{"compound": "V6AlSn", "space_group": "Amm2", "method": "PET-OMat-S (machine-learned potential)", "softest optical mode frequency at q = 0 (negative if unstable) [1/cm]": 74.57}
{"compound": "Mg4MnSe2Te3", "space_group": "Imm2, orthorhombic", "method": "MACE-MPA-0 (machine-learned potential)", "remark": "not the ground state", "softest optical mode frequency at q = 0 (negative if unstable) [1/cm]": 38.54}